Relaxed structures from a DFT study of an adlayer of CO on Si/Ti-terminated Ti5Si3(0001)

They can include metastable forms and reference structures, such as a clean host or a free molecule. Learned potentials proposed many of the starting structures, and made any amorphous part.

A slab (C18O18Si36Ti54, net moment 1.1 μB), relaxed in rev-vdW-DF2 with the first 48 atoms held:
126
Lattice="12.894 0 0 -6.447 11.1665 0 0 0 25" pbc="T T F"
Si 6.447 0.807 6
Si 2.525 1.458 6
Si 10.369 1.458 6
Ti 0 1.858 6
Ti 4.838 2.793 6
Ti 8.056 2.793 6
Si 0 4.529 6
Si 3.922 5.18 6
Si 8.972 5.18 6
Ti 6.447 5.58 6
Ti -1.609 6.515 6
Ti 1.609 6.515 6
Si 6.447 8.251 6
Si -2.525 8.902 6
Si 2.525 8.902 6
Ti 0 9.303 6
Ti -4.838 10.237 6
Ti 4.838 10.237 6
Ti 4.298 0 7.276
Ti 8.596 0 7.276
Ti -2.149 3.722 7.276
Ti 2.149 3.722 7.276
Ti -4.298 7.444 7.276
Ti 4.298 7.444 7.276
Ti 1.609 0.929 8.552
Ti 11.285 0.929 8.552
Ti 6.447 1.864 8.552
Si 3.922 2.264 8.552
Si 8.972 2.264 8.552
Si 0 2.915 8.552
Ti 4.838 4.651 8.552
Ti 8.056 4.651 8.552
Ti 0 5.586 8.552
Si -2.525 5.987 8.552
Si 2.525 5.987 8.552
Si 6.447 6.637 8.552
Ti -1.609 8.373 8.552
Ti 1.609 8.373 8.552
Ti 6.447 9.308 8.552
Si -3.922 9.709 8.552
Si 3.922 9.709 8.552
Si 0 10.36 8.552
Ti 4.298 0 9.829
Ti 8.596 0 9.829
Ti -2.149 3.722 9.829
Ti 2.149 3.722 9.829
Ti -4.298 7.444 9.829
Ti 4.298 7.444 9.829
Si 6.461 0.726 11.11
Si 2.606 1.507 11.137
Si 10.312 1.495 11.097
Ti 0.013 1.774 11.143
Ti 7.993 2.83 11.13
Si 0 4.455 11.102
Si 3.839 5.218 11.131
Si 9.048 5.225 11.134
Ti 6.442 5.503 11.101
Ti -1.545 6.568 11.121
Ti 1.542 6.566 11.122
Si 6.451 8.168 11.127
Si 2.593 8.959 11.129
Ti -4.9 10.284 11.124
Ti 4.906 10.271 11.101
Ti 4.91 2.83 11.158
Si -2.611 8.938 11.165
Ti -0.003 9.228 11.159
C 6.45 3.711 12.23
C 0.006 7.446 12.235
C 6.443 11.141 12.239
Ti 4.349 0.024 12.409
Ti 8.625 0.032 12.429
Ti -2.134 3.701 12.431
Ti 2.11 3.733 12.449
Ti 4.267 7.466 12.407
Ti 8.565 7.44 12.554
Si 6.359 6.758 13.386
Si -3.703 9.68 13.425
Si 3.759 2.177 13.503
Si 9.09 2.214 13.54
Si -2.611 5.881 13.496
Si 2.664 5.899 13.516
Si 3.782 9.658 13.502
Si 0.034 10.528 13.526
Ti 11.447 0.86 13.624
Si -0.014 3.023 13.552
Ti 7.927 4.53 13.617
Ti -0.012 5.758 13.628
Ti 4.984 4.601 13.746
Ti 1.535 8.262 13.737
Ti 1.476 0.815 13.774
Ti 6.455 2.023 13.777
Ti -1.417 8.303 13.771
Ti 6.348 9.466 13.751
C 7.985 7.964 14.394
O 6.492 3.785 14.756
O 0.053 7.37 14.758
O 6.372 11.134 14.766
C 5.473 5.921 15.31
C 2.447 7.266 15.347
C 1.775 9.564 15.344
C 5.226 1.616 15.421
C 1.229 2.047 15.449
C 3.791 4.179 15.405
C -1.145 9.554 15.422
C -4.065 11.059 15.419
C 7.663 1.673 15.455
C -2.403 7.491 15.458
O 7.607 8.378 15.478
C 5.141 9.192 15.475
C 11.038 1.646 15.579
C 8.874 4.515 15.551
C -0.48 4.985 15.588
O 3.28 4.077 16.433
O 5.694 6.37 16.357
O 2.757 6.931 16.413
O 1.941 10.082 16.363
O 4.771 1.486 16.473
O 8.091 1.593 16.522
O 1.11 2.477 16.512
O -2.774 7.204 16.509
O 4.7 9.159 16.535
O -1.029 9.979 16.49
O -3.767 10.69 16.47
O 9.267 4.441 16.624
O 10.924 1.992 16.664
O -0.72 4.702 16.671

A slab (C18O18Si36Ti54, net moment 1 μB), relaxed in rev-vdW-DF2 with the first 48 atoms held:
126
Lattice="12.894 0 0 -6.447 11.1665 0 0 0 25" pbc="T T F"
Si 6.447 0.807 6
Si 2.525 1.458 6
Si 10.369 1.458 6
Ti 0 1.858 6
Ti 4.838 2.793 6
Ti 8.056 2.793 6
Si 0 4.529 6
Si 3.922 5.18 6
Si 8.972 5.18 6
Ti 6.447 5.58 6
Ti -1.609 6.515 6
Ti 1.609 6.515 6
Si 6.447 8.251 6
Si -2.525 8.902 6
Si 2.525 8.902 6
Ti 0 9.303 6
Ti -4.838 10.237 6
Ti 4.838 10.237 6
Ti 4.298 0 7.276
Ti 8.596 0 7.276
Ti -2.149 3.722 7.276
Ti 2.149 3.722 7.276
Ti -4.298 7.444 7.276
Ti 4.298 7.444 7.276
Ti 1.609 0.929 8.552
Ti 11.285 0.929 8.552
Ti 6.447 1.864 8.552
Si 3.922 2.264 8.552
Si 8.972 2.264 8.552
Si 0 2.915 8.552
Ti 4.838 4.651 8.552
Ti 8.056 4.651 8.552
Ti 0 5.586 8.552
Si -2.525 5.987 8.552
Si 2.525 5.987 8.552
Si 6.447 6.637 8.552
Ti -1.609 8.373 8.552
Ti 1.609 8.373 8.552
Ti 6.447 9.308 8.552
Si -3.922 9.709 8.552
Si 3.922 9.709 8.552
Si 0 10.36 8.552
Ti 4.298 0 9.829
Ti 8.596 0 9.829
Ti -2.149 3.722 9.829
Ti 2.149 3.722 9.829
Ti -4.298 7.444 9.829
Ti 4.298 7.444 9.829
Si 6.457 0.751 11.091
Si 2.612 1.507 11.103
Si 10.294 1.49 11.084
Ti 4.91 2.849 11.114
Ti 7.99 2.843 11.085
Si -0.003 4.433 11.15
Si 3.841 5.229 11.13
Si 9.03 5.235 11.138
Ti 6.432 5.506 11.098
Ti -1.551 6.544 11.105
Si 6.464 8.163 11.098
Si -2.608 8.936 11.142
Si 2.598 8.964 11.145
Ti 0.002 9.242 11.12
Ti -4.879 10.267 11.121
Ti 4.887 10.259 11.142
Ti 0.002 1.799 11.159
Ti 1.547 6.556 11.168
C 6.439 3.732 12.199
C -0.001 7.455 12.222
Ti 4.351 0.017 12.412
Ti 8.575 0.052 12.441
Ti 10.684 3.675 12.428
Ti 4.295 7.472 12.417
C -0.001 0.004 12.451
Ti 2.168 3.716 12.451
Ti 8.594 7.441 12.616
Si -2.609 5.862 13.448
Si -3.755 9.697 13.448
Si 3.86 2.196 13.531
Si -0.015 3.106 13.492
Si 2.694 5.906 13.513
Si 6.389 6.715 13.468
Ti 6.395 9.284 13.501
Si 3.785 9.658 13.528
Si 0.005 10.501 13.538
Ti 1.669 0.962 13.638
Ti 11.207 0.965 13.641
Ti 6.427 2.037 13.621
Si 9 2.217 13.637
Ti 7.906 4.487 13.613
Ti -1.402 8.324 13.603
Ti -0.009 5.762 13.749
Ti 1.499 8.347 13.745
Ti 4.981 4.578 13.761
O 12.89 0.001 14.013
O 6.486 3.651 14.713
C 8.596 7.403 14.672
O 0.01 7.496 14.748
C 11.245 2.298 15.194
C 2.716 7.787 15.347
C 1.218 9.681 15.338
C -4.02 11.086 15.278
C 10.471 0.052 15.371
C 1.306 2.05 15.362
C -1.347 5.605 15.37
C 5.463 5.785 15.407
C 5.739 1.236 15.483
C 4.037 3.804 15.457
C 1.074 5.295 15.475
C 6.112 8.982 15.585
C 8.549 4.342 15.685
C -1.71 8.882 15.695
O 8.604 7.39 15.847
O 11.191 2.845 16.221
O -1.807 5.669 16.431
O 3.258 7.617 16.352
O 1.147 10.181 16.381
O -3.782 10.754 16.368
O 5.377 0.904 16.52
O 1.171 2.413 16.452
O 3.729 3.491 16.521
O 1.473 5.167 16.546
O 5.714 6.158 16.474
O 3.752 10.933 16.46
O 5.984 8.935 16.719
O 8.664 4.178 16.807
O -1.665 9.036 16.822

A slab (C18O18Si36Ti54, net moment 1 μB), relaxed in rev-vdW-DF2 with the first 48 atoms held:
126
Lattice="12.894 0 0 -6.447 11.1665 0 0 0 25" pbc="T T F"
Si 6.447 0.807 6
Si 2.525 1.458 6
Si 10.369 1.458 6
Ti 0 1.858 6
Ti 4.838 2.793 6
Ti 8.056 2.793 6
Si 0 4.529 6
Si 3.922 5.18 6
Si 8.972 5.18 6
Ti 6.447 5.58 6
Ti -1.609 6.515 6
Ti 1.609 6.515 6
Si 6.447 8.251 6
Si -2.525 8.902 6
Si 2.525 8.902 6
Ti 0 9.303 6
Ti -4.838 10.237 6
Ti 4.838 10.237 6
Ti 4.298 0 7.276
Ti 8.596 0 7.276
Ti -2.149 3.722 7.276
Ti 2.149 3.722 7.276
Ti -4.298 7.444 7.276
Ti 4.298 7.444 7.276
Ti 1.609 0.929 8.552
Ti 11.285 0.929 8.552
Ti 6.447 1.864 8.552
Si 3.922 2.264 8.552
Si 8.972 2.264 8.552
Si 0 2.915 8.552
Ti 4.838 4.651 8.552
Ti 8.056 4.651 8.552
Ti 0 5.586 8.552
Si -2.525 5.987 8.552
Si 2.525 5.987 8.552
Si 6.447 6.637 8.552
Ti -1.609 8.373 8.552
Ti 1.609 8.373 8.552
Ti 6.447 9.308 8.552
Si -3.922 9.709 8.552
Si 3.922 9.709 8.552
Si 0 10.36 8.552
Ti 4.298 0 9.829
Ti 8.596 0 9.829
Ti -2.149 3.722 9.829
Ti 2.149 3.722 9.829
Ti -4.298 7.444 9.829
Ti 4.298 7.444 9.829
Si 6.464 0.731 11.108
Si 2.609 1.508 11.134
Si 10.295 1.501 11.123
Ti 0 1.778 11.143
Ti 4.922 2.828 11.117
Si -0.001 4.451 11.13
Si 3.866 5.212 11.094
Ti 6.465 5.506 11.125
Ti -1.542 6.552 11.077
Ti 1.55 6.557 11.132
Si 6.455 8.165 11.14
Si 2.609 8.947 11.143
Ti 0.012 9.239 11.128
Ti -4.894 10.283 11.101
Ti 4.9 10.281 11.113
Ti 7.996 2.843 11.172
Si 9.054 5.252 11.179
Si -2.6 8.933 11.152
C 12.886 -0.001 12.215
C 6.444 3.711 12.24
C 0.012 7.458 12.197
Ti 4.352 0.019 12.409
Ti 8.596 0.008 12.434
Ti 2.17 3.749 12.429
Ti 10.742 3.717 12.433
Ti 4.29 7.415 12.438
Ti -4.3 7.467 12.59
Si -3.74 9.713 13.427
Si 3.787 2.186 13.51
Si 9.106 2.195 13.544
Si 0.01 3.075 13.452
Si -2.586 5.894 13.521
Si 6.391 6.749 13.521
Si 3.802 9.625 13.512
Ti 4.957 4.526 13.615
Ti -0.004 5.785 13.629
Si 2.614 5.911 13.55
Ti -1.413 8.324 13.604
Ti 6.405 9.5 13.604
Si 0.016 10.499 13.554
Ti 1.497 0.83 13.725
Ti 11.403 0.849 13.752
Ti 6.458 1.984 13.765
Ti 7.867 4.602 13.771
Ti 1.504 8.304 13.761
C -4.127 7.685 14.614
O -0.049 7.418 14.702
O 6.461 11.106 14.735
O 6.363 3.711 14.752
C 1.653 2.177 15.297
C 5.238 1.427 15.375
C 7.694 1.669 15.43
C 11.61 2.09 15.413
C 9.182 4.326 15.364
C 2.617 7.542 15.353
C 1.265 9.558 15.409
C -4.192 10.998 15.407
C 4.058 11.114 15.416
C 7.167 5.632 15.507
C 4.11 4.544 15.6
C 5.906 8.714 15.559
C -1.609 9.145 15.576
C 0.101 5.207 15.73
O -4.063 7.747 15.793
O 1.756 2.735 16.305
O 4.764 1.194 16.403
O 9.728 4.279 16.383
O 3.098 7.29 16.376
O 8.138 1.595 16.494
O -1.181 2.527 16.474
O 1.175 10.006 16.47
O -4.04 10.609 16.483
O 3.783 10.78 16.486
O 6.832 5.87 16.585
O 5.67 8.442 16.644
O 3.802 4.526 16.7
O -1.59 9.433 16.68
O 0.149 5.123 16.865

A slab (C18O18Si36Ti54, net moment 1 μB), relaxed in rev-vdW-DF2 with the first 48 atoms held:
126
Lattice="12.894 0 0 -6.447 11.1665 0 0 0 25" pbc="T T F"
Si 6.447 0.807 6
Si 2.525 1.458 6
Si 10.369 1.458 6
Ti 0 1.858 6
Ti 4.838 2.793 6
Ti 8.056 2.793 6
Si 0 4.529 6
Si 3.922 5.18 6
Si 8.972 5.18 6
Ti 6.447 5.58 6
Ti -1.609 6.515 6
Ti 1.609 6.515 6
Si 6.447 8.251 6
Si -2.525 8.902 6
Si 2.525 8.902 6
Ti 0 9.303 6
Ti -4.838 10.237 6
Ti 4.838 10.237 6
Ti 4.298 0 7.276
Ti 8.596 0 7.276
Ti -2.149 3.722 7.276
Ti 2.149 3.722 7.276
Ti -4.298 7.444 7.276
Ti 4.298 7.444 7.276
Ti 1.609 0.929 8.552
Ti 11.285 0.929 8.552
Ti 6.447 1.864 8.552
Si 3.922 2.264 8.552
Si 8.972 2.264 8.552
Si 0 2.915 8.552
Ti 4.838 4.651 8.552
Ti 8.056 4.651 8.552
Ti 0 5.586 8.552
Si -2.525 5.987 8.552
Si 2.525 5.987 8.552
Si 6.447 6.637 8.552
Ti -1.609 8.373 8.552
Ti 1.609 8.373 8.552
Ti 6.447 9.308 8.552
Si -3.922 9.709 8.552
Si 3.922 9.709 8.552
Si 0 10.36 8.552
Ti 4.298 0 9.829
Ti 8.596 0 9.829
Ti -2.149 3.722 9.829
Ti 2.149 3.722 9.829
Ti -4.298 7.444 9.829
Ti 4.298 7.444 9.829
Si 6.456 0.719 11.126
Si 2.597 1.499 11.115
Si 10.295 1.507 11.129
Ti 0.001 1.778 11.149
Ti 4.909 2.82 11.126
Ti 7.988 2.828 11.125
Si 0.001 4.45 11.116
Si 3.856 5.219 11.12
Si 9.034 5.233 11.137
Ti 6.442 5.506 11.072
Ti -1.552 6.561 11.115
Ti 1.542 6.559 11.114
Si 6.456 8.166 11.139
Si 2.599 8.954 11.133
Ti -4.898 10.274 11.12
Ti 4.902 10.285 11.119
Si -2.618 8.934 11.17
Ti -0.005 9.23 11.164
C 12.883 0.003 12.229
C 6.445 3.701 12.206
C 0.012 7.444 12.226
Ti 4.317 0.025 12.419
Ti 8.606 0.016 12.437
Ti 2.161 3.723 12.426
Ti 10.735 3.735 12.426
Ti 4.29 7.452 12.424
Ti 8.555 7.425 12.591
Si 3.797 2.206 13.53
Si 9.091 2.215 13.541
Si 0.007 3.078 13.458
Si -2.587 5.902 13.513
Si 2.654 5.901 13.498
Si 6.35 6.726 13.505
Si 3.802 9.65 13.532
Si -3.744 9.659 13.47
Si 0.007 10.532 13.526
Ti 7.889 4.54 13.611
Ti 5 4.556 13.616
Ti 0.056 5.757 13.614
Ti 6.383 9.507 13.604
Ti 1.495 0.809 13.738
Ti 1.537 8.309 13.721
Ti 11.403 0.878 13.764
Ti 6.445 2.018 13.792
Ti -1.439 8.266 13.763
C 8.269 7.476 14.61
O 6.449 3.842 14.723
O 0.075 7.405 14.733
O 6.445 11.116 14.747
C 11.472 2.314 15.277
C 2.604 7.485 15.316
C 5.169 1.658 15.412
C 1.625 2.076 15.384
C -1.434 9.541 15.399
C 1.412 9.556 15.38
C -4.209 10.901 15.391
C 10.562 0.079 15.508
C 7.645 1.681 15.471
C -2.033 7.203 15.524
C 5.724 8.717 15.502
C 8.789 4.52 15.583
C 4.145 4.563 15.599
C 0.466 5.178 15.661
O 8.202 7.517 15.791
O -1.45 2.913 16.271
O 1.725 2.573 16.419
O 3.019 7.207 16.36
O 1.373 9.996 16.447
O 4.677 1.545 16.453
O 8.099 1.6 16.528
O -1.431 10.013 16.452
O -4.076 10.493 16.465
O -2.089 6.8 16.601
O 5.449 8.411 16.569
O 3.882 10.943 16.592
O 3.811 4.511 16.689
O 9.114 4.474 16.677
O 0.66 5.086 16.78

A slab (C18O18Si36Ti54, net moment 0.9 μB), relaxed in rev-vdW-DF2 with the first 48 atoms held:
126
Lattice="12.894 0 0 -6.447 11.1665 0 0 0 25" pbc="T T F"
Si 6.447 0.807 6
Si 2.525 1.458 6
Si 10.369 1.458 6
Ti 0 1.858 6
Ti 4.838 2.793 6
Ti 8.056 2.793 6
Si 0 4.529 6
Si 3.922 5.18 6
Si 8.972 5.18 6
Ti 6.447 5.58 6
Ti -1.609 6.515 6
Ti 1.609 6.515 6
Si 6.447 8.251 6
Si -2.525 8.902 6
Si 2.525 8.902 6
Ti 0 9.303 6
Ti -4.838 10.237 6
Ti 4.838 10.237 6
Ti 4.298 0 7.276
Ti 8.596 0 7.276
Ti -2.149 3.722 7.276
Ti 2.149 3.722 7.276
Ti -4.298 7.444 7.276
Ti 4.298 7.444 7.276
Ti 1.609 0.929 8.552
Ti 11.285 0.929 8.552
Ti 6.447 1.864 8.552
Si 3.922 2.264 8.552
Si 8.972 2.264 8.552
Si 0 2.915 8.552
Ti 4.838 4.651 8.552
Ti 8.056 4.651 8.552
Ti 0 5.586 8.552
Si -2.525 5.987 8.552
Si 2.525 5.987 8.552
Si 6.447 6.637 8.552
Ti -1.609 8.373 8.552
Ti 1.609 8.373 8.552
Ti 6.447 9.308 8.552
Si -3.922 9.709 8.552
Si 3.922 9.709 8.552
Si 0 10.36 8.552
Ti 4.298 0 9.829
Ti 8.596 0 9.829
Ti -2.149 3.722 9.829
Ti 2.149 3.722 9.829
Ti -4.298 7.444 9.829
Ti 4.298 7.444 9.829
Si 6.459 0.723 11.121
Si 2.608 1.504 11.098
Si 10.29 1.51 11.111
Ti 0.003 1.789 11.143
Ti 4.922 2.826 11.105
Ti 7.98 2.836 11.108
Si 0.003 4.44 11.126
Si 3.861 5.215 11.101
Si 9.028 5.235 11.124
Ti 6.439 5.499 11.059
Ti -1.557 6.554 11.115
Ti 1.551 6.554 11.123
Si 6.453 8.159 11.088
Si 2.602 8.957 11.14
Ti -4.872 10.261 11.138
Ti 4.885 10.263 11.147
Si -2.615 8.935 11.171
Ti -0.003 9.233 11.17
C 6.445 3.703 12.201
C 0.009 7.441 12.23
Ti 4.328 0.029 12.421
Ti 8.604 0.021 12.449
Ti 2.178 3.733 12.428
Ti 10.72 3.746 12.428
Ti 4.292 7.434 12.416
C 12.888 -0.001 12.454
Ti 8.547 7.421 12.597
Si 0.009 3.084 13.445
Si 3.853 2.233 13.522
Si 9.038 2.246 13.534
Si -2.584 5.907 13.524
Si 2.653 5.903 13.518
Si 6.34 6.675 13.514
Ti 6.368 9.264 13.493
Si 3.8 9.633 13.536
Si -3.738 9.661 13.476
Si 0.008 10.532 13.537
Ti 1.673 0.942 13.637
Ti 5.003 4.548 13.614
Ti 7.873 4.545 13.613
Ti 0.056 5.763 13.616
Ti 11.236 0.994 13.659
Ti 1.526 8.308 13.73
Ti 6.444 2.018 13.789
Ti -1.442 8.258 13.769
O 6.443 11.144 14.021
C 8.277 7.462 14.618
O 6.447 3.826 14.725
O 0.078 7.408 14.748
C 11.437 2.368 15.191
C 1.674 2.139 15.3
C 2.661 7.521 15.299
C -4.231 10.941 15.306
C 10.553 0.119 15.425
C 5.176 1.649 15.418
C -1.477 9.524 15.416
C 1.396 9.547 15.399
C 7.641 1.67 15.47
C -2.027 7.174 15.52
C 5.809 8.784 15.477
C 8.771 4.517 15.587
C 4.16 4.577 15.604
C 0.488 5.205 15.674
O 8.22 7.495 15.799
O -1.452 2.945 16.203
O 3.131 7.265 16.326
O 1.733 2.616 16.353
O -4.169 10.552 16.401
O 4.683 1.54 16.457
O 8.095 1.586 16.526
O -1.504 9.998 16.467
O 1.362 9.985 16.465
O 3.894 10.992 16.52
O -2.078 6.765 16.595
O 5.554 8.566 16.573
O 3.835 4.535 16.698
O 9.094 4.459 16.68
O 0.696 5.142 16.792

A slab (C18O18Si36Ti54, net moment 1 μB), relaxed in rev-vdW-DF2 with the first 48 atoms held:
126
Lattice="12.894 0 0 -6.447 11.1665 0 0 0 25" pbc="T T F"
Si 6.447 0.807 6
Si 2.525 1.458 6
Si 10.369 1.458 6
Ti 0 1.858 6
Ti 4.838 2.793 6
Ti 8.056 2.793 6
Si 0 4.529 6
Si 3.922 5.18 6
Si 8.972 5.18 6
Ti 6.447 5.58 6
Ti -1.609 6.515 6
Ti 1.609 6.515 6
Si 6.447 8.251 6
Si -2.525 8.902 6
Si 2.525 8.902 6
Ti 0 9.303 6
Ti -4.838 10.237 6
Ti 4.838 10.237 6
Ti 4.298 0 7.276
Ti 8.596 0 7.276
Ti -2.149 3.722 7.276
Ti 2.149 3.722 7.276
Ti -4.298 7.444 7.276
Ti 4.298 7.444 7.276
Ti 1.609 0.929 8.552
Ti 11.285 0.929 8.552
Ti 6.447 1.864 8.552
Si 3.922 2.264 8.552
Si 8.972 2.264 8.552
Si 0 2.915 8.552
Ti 4.838 4.651 8.552
Ti 8.056 4.651 8.552
Ti 0 5.586 8.552
Si -2.525 5.987 8.552
Si 2.525 5.987 8.552
Si 6.447 6.637 8.552
Ti -1.609 8.373 8.552
Ti 1.609 8.373 8.552
Ti 6.447 9.308 8.552
Si -3.922 9.709 8.552
Si 3.922 9.709 8.552
Si 0 10.36 8.552
Ti 4.298 0 9.829
Ti 8.596 0 9.829
Ti -2.149 3.722 9.829
Ti 2.149 3.722 9.829
Ti -4.298 7.444 9.829
Ti 4.298 7.444 9.829
Si 6.43 0.694 11.148
Si 2.603 1.492 11.147
Ti -0.01 1.798 11.113
Ti 4.902 2.829 11.137
Si 0.003 4.458 11.109
Si 3.845 5.226 11.104
Si 9.053 5.249 11.11
Ti 6.445 5.532 11.122
Ti -1.527 6.545 11.076
Ti 1.546 6.561 11.113
Si -2.583 8.91 11.055
Si 2.585 8.951 11.108
Ti 0.003 9.2 11.097
Ti -4.908 10.282 11.075
Ti 4.88 10.281 11.126
Si 10.281 1.51 11.159
Ti 8.014 2.822 11.153
Si 6.47 8.174 11.161
C -0.009 0.014 12.176
C 0.025 7.441 12.201
Ti -2.136 3.749 12.438
Ti 2.136 3.737 12.427
C 6.466 3.71 12.447
Ti 4.259 7.476 12.408
Ti -2.227 11.043 12.469
Ti 2.139 11.152 12.45
Ti -4.244 7.519 12.649
Si 3.781 2.16 13.434
Si 6.392 6.808 13.412
Si 9.111 2.191 13.532
Si 0.012 3.059 13.514
Ti 8.14 4.624 13.501
Si 2.622 5.931 13.524
Si -0.021 10.419 13.497
Ti 1.428 0.889 13.574
Ti 4.816 4.675 13.627
Ti 0.052 5.75 13.619
Si -2.514 5.922 13.566
Ti -1.396 8.219 13.644
Ti 6.389 9.519 13.574
Si 3.805 9.643 13.559
Ti 6.417 1.776 13.665
Ti 11.404 0.87 13.755
Ti 1.507 8.31 13.753
Si -3.799 9.696 13.926
O 6.489 3.719 14.031
C 8.427 7.202 14.645
O 0.032 7.37 14.71
O -6.393 11.148 14.682
C 5.186 1.1 15.173
C 11.507 2.22 15.349
C 3.871 4.005 15.331
C 5.497 5.778 15.274
C 10.428 0.032 15.405
C 7.568 1.641 15.407
C 2.639 7.608 15.367
C 1.087 9.532 15.407
C 8.871 4.418 15.474
C 1.663 1.593 15.575
C 0.576 5.026 15.574
C 5.923 8.916 15.574
O 8.354 7.133 15.825
C -1.841 8.189 15.79
C -4.014 9.86 15.758
O 4.681 0.707 16.148
O -1.383 2.774 16.364
O 3.5 3.796 16.405
O 5.775 6.055 16.369
O 3.116 7.343 16.386
O 7.962 1.593 16.493
O 0.89 9.956 16.464
O 3.614 10.889 16.456
O 9.212 4.318 16.565
O 1.622 1.829 16.693
O 0.824 4.767 16.66
O 5.707 8.788 16.689
O -1.83 8.059 16.924
O -4.228 10.054 16.872

A slab (C19O19Si36Ti54, net moment 1 μB), relaxed in rev-vdW-DF2 with the first 48 atoms held:
128
Lattice="12.894 0 0 -6.447 11.1665 0 0 0 25" pbc="T T F"
Si 6.447 0.807 6
Si 2.525 1.458 6
Si 10.369 1.458 6
Ti 0 1.858 6
Ti 4.838 2.793 6
Ti 8.056 2.793 6
Si 0 4.529 6
Si 3.922 5.18 6
Si 8.972 5.18 6
Ti 6.447 5.58 6
Ti -1.609 6.515 6
Ti 1.609 6.515 6
Si 6.447 8.251 6
Si -2.525 8.902 6
Si 2.525 8.902 6
Ti 0 9.303 6
Ti -4.838 10.237 6
Ti 4.838 10.237 6
Ti 4.298 0 7.276
Ti 8.596 0 7.276
Ti -2.149 3.722 7.276
Ti 2.149 3.722 7.276
Ti -4.298 7.444 7.276
Ti 4.298 7.444 7.276
Ti 1.609 0.929 8.552
Ti 11.285 0.929 8.552
Ti 6.447 1.864 8.552
Si 3.922 2.264 8.552
Si 8.972 2.264 8.552
Si 0 2.915 8.552
Ti 4.838 4.651 8.552
Ti 8.056 4.651 8.552
Ti 0 5.586 8.552
Si -2.525 5.987 8.552
Si 2.525 5.987 8.552
Si 6.447 6.637 8.552
Ti -1.609 8.373 8.552
Ti 1.609 8.373 8.552
Ti 6.447 9.308 8.552
Si -3.922 9.709 8.552
Si 3.922 9.709 8.552
Si 0 10.36 8.552
Ti 4.298 0 9.829
Ti 8.596 0 9.829
Ti -2.149 3.722 9.829
Ti 2.149 3.722 9.829
Ti -4.298 7.444 9.829
Ti 4.298 7.444 9.829
Si 6.453 0.725 11.115
Si 2.607 1.502 11.132
Si 10.297 1.494 11.114
Ti 7.991 2.828 11.117
Si 0 4.436 11.133
Si 3.844 5.227 11.13
Si 9.036 5.238 11.139
Ti 6.439 5.512 11.112
Ti -1.544 6.541 11.113
Si 6.468 8.168 11.137
Si -2.605 8.926 11.138
Si 2.593 8.948 11.114
Ti 0.004 9.226 11.114
Ti -4.891 10.278 11.113
Ti 4.903 10.278 11.113
Ti 0.003 1.778 11.156
Ti 4.908 2.835 11.155
Ti 1.541 6.554 11.155
C 12.89 -0.001 12.22
C 6.452 3.717 12.221
C 0.005 7.448 12.22
Ti 8.597 0.001 12.416
Ti 2.153 3.72 12.439
Ti 10.717 3.695 12.419
Ti 4.29 7.484 12.415
Ti -2.11 11.153 12.417
Ti -4.296 7.442 12.611
Si 3.771 2.16 13.5
Si 9.083 2.183 13.536
Si -0.009 3.102 13.499
Si -2.606 5.867 13.462
Si 2.698 5.902 13.497
Si 6.385 6.775 13.451
Si -3.772 9.691 13.456
Si 3.8 9.657 13.529
Si 0.017 10.492 13.531
Ti 7.912 4.504 13.604
Ti -1.405 8.31 13.606
Ti 6.4 9.512 13.603
Ti 1.476 0.842 13.747
Ti 11.374 0.855 13.738
Ti 6.472 1.972 13.739
Ti 4.987 4.573 13.748
Ti 0.003 5.747 13.747
Ti 1.507 8.339 13.736
O 6.485 3.699 14.737
C 8.588 7.428 14.664
O 0.011 7.482 14.737
O 6.415 11.153 14.737
C 5.362 1.164 15.304
C 11.263 2.201 15.324
C 2.759 7.788 15.304
C 7.724 1.648 15.388
C 1.134 5.304 15.446
C -1.276 5.557 15.4
C 5.495 5.801 15.375
C 1.142 9.583 15.384
C -4.166 10.961 15.38
C 4.012 11.089 15.378
C 1.335 2.025 15.46
C 4.071 3.839 15.477
C 8.584 4.511 15.673
C -1.77 8.818 15.699
C 6.117 8.95 15.695
O 8.583 7.424 15.84
O 4.935 0.769 16.305
O 11.156 2.755 16.333
O 3.312 7.614 16.306
O 5.76 6.157 16.445
O 3.71 10.759 16.444
O 8.157 1.553 16.456
O 1.252 2.434 16.532
O 1.545 5.188 16.515
O -1.702 5.6 16.475
O 0.999 10.001 16.453
O -3.99 10.558 16.45
O 3.789 3.549 16.553
O 8.724 4.433 16.8
O -1.771 8.938 16.83
O 6.003 8.895 16.825
